Computed values

crystal	symmetry	method	remark	result
CsRbNa2HfO4	Ima2, no. 46	r2SCAN+rVV10	-	mean surface energy of the equilibrium shape 0.52 J/m²; flatness of the equilibrium shape 1.27
UReB4	P2/m, no. 10	r2SCAN	-	mean surface energy of the equilibrium shape 2.28 J/m²; flatness of the equilibrium shape 1.01; elongation of the equilibrium shape 1.04; sphericity of the equilibrium shape 0.93; formation energy of a 5 nm particle -0.263 eV per atom
CsTlCaSi4O10	P-1, no. 2	r2SCAN+rVV10	with most of the surface rearranged	mean surface energy of the equilibrium shape 0.81 J/m²; share of the equilibrium shape on its main form of face 31 %; flatness of the equilibrium shape 1.29; elongation of the equilibrium shape 1.44; sphericity of the equilibrium shape 0.86; formation energy of a 5 nm particle -2.759 eV per atom
Na5Al32Ge4	P-4m2, no. 115	r2SCAN+rVV10	-	mean surface energy of the equilibrium shape 0.56 J/m²; share of the equilibrium shape on its main form of face 62 %; flatness of the equilibrium shape 3.13; elongation of the equilibrium shape 1; sphericity of the equilibrium shape 0.73; formation energy of a 5 nm particle 0.063 eV per atom
LaHf2NbN4	R-3m, no. 166	r2SCAN	-	mean surface energy of the equilibrium shape 1.31 J/m²; flatness of the equilibrium shape 1.02; elongation of the equilibrium shape 1; sphericity of the equilibrium shape 0.84; formation energy of a 5 nm particle -1.504 eV per atom
In14N9	I-4m2, no. 119	r2SCAN+rVV10	-	mean surface energy of the equilibrium shape 0.94 J/m²; share of the equilibrium shape on its main form of face 54 %; flatness of the equilibrium shape 2.2; elongation of the equilibrium shape 1; sphericity of the equilibrium shape 0.79; formation energy of a 5 nm particle 0.081 eV per atom
Pt4Si7	R-3m, no. 166	r2SCAN	-	mean surface energy of the equilibrium shape 1.00 J/m²; flatness of the equilibrium shape 1.07; elongation of the equilibrium shape 1; formation energy of a 5 nm particle -0.342 eV per atom
Zr9Pb2C8	P-3m1, no. 164	r2SCAN	-	mean surface energy of the equilibrium shape 0.60 J/m²; share of the equilibrium shape on its main form of face 83 %; flatness of the equilibrium shape 9.08; elongation of the equilibrium shape 1
ThZrAs2	R-3m, no. 166	r2SCAN	-	mean surface energy of the equilibrium shape 0.80 J/m²; share of the equilibrium shape on its main form of face 100 %; flatness of the equilibrium shape 1.01; elongation of the equilibrium shape 1; sphericity of the equilibrium shape 0.81; formation energy of a 5 nm particle -1.251 eV per atom
Hf3InPbB2N	R3m, no. 160	r2SCAN	-	mean surface energy of the equilibrium shape 0.70 J/m²; share of the equilibrium shape on its main form of face 70 %; flatness of the equilibrium shape 4.27; elongation of the equilibrium shape 1; sphericity of the equilibrium shape 0.65; formation energy of a 5 nm particle -0.751 eV per atom
CsTaW8Se6S12	P6_3/mmc, no. 194	r2SCAN+rVV10	-	mean surface energy of the equilibrium shape 0.30 J/m²; share of the equilibrium shape on its main form of face 73 %; flatness of the equilibrium shape 7.75; elongation of the equilibrium shape 1; formation energy of a 5 nm particle -0.775 eV per atom
RbBa4Nb13O22	I4mm	r2SCAN	-	mean surface energy of the equilibrium shape 0.59 J/m²; share of the equilibrium shape on its main form of face 69 %; flatness of the equilibrium shape 4.46; elongation of the equilibrium shape 1; sphericity of the equilibrium shape 0.62; formation energy of a 5 nm particle -2.589 eV per atom